Calculated properties

MoI4 adsorbed on Mo(110) precovered with 10.7 Si per nm², 1.12 nm² cell by rev-vdW-DF2 (remark: an adsorbed state may be short-lived) => shortest Mo-Si distance (adsorbate Mo, surface Si) 2.49 angstrom, d_min(Mo_ads-Mo_surf) 3.44 angstrom, shortest I-Si distance (adsorbate I, surface Si) 2.57 angstrom, maximum Mo-I bond length within the adsorbate 2.96 angstrom
MoHCp2 adsorbed on Si-terminated Mo5Si3(110) by rev-vdW-DF2 => shortest Mo-Si distance (adsorbate Mo, surface Si) 2.58 angstrom, d_min(Mo_ads-Mo_surf) 3.41 angstrom, shortest C-Mo distance (adsorbate C, surface Mo) 2.21 angstrom, shortest H-Mo distance (adsorbate H, surface Mo) 1.95 angstrom, maximum Mo-C bond length within the adsorbate 2.48 angstrom, r_max(C–C), adsorbate-internal bonds 1.51 angstrom